Computed values

r2SCAN predicts that Sc₄Rh₇Ge₆(100) (Im3̄m, No. 229) has a surface energy γ of 1.95 J m⁻². r2SCAN+rVV10 gives rubidium magnesium iodide(101̄1) (P6₃/mmc, No. 194) a surface energy γ of 0.20 J m⁻². r2SCAN predicts that Ag₂MgSnS₄(001) (P4̄2m, No. 111) has a surface energy γ of 0.31 J m⁻². r2SCAN predicts that TaFeB(213̄1) (P6̄2m, No. 189) has a surface energy γ of 3.51 J m⁻².